Simulation summary

r2SCAN gives Gd₂Sn (space group No. 194) a formation energy of the most stable exchange antisite pair of 3.43 eV.

r2SCAN predicts that a (010)-oriented Ga₇Mg₁₆N₃₂P₈Tl surface (space group No. 8) has a surface energy σ of 1.9 J/m^2.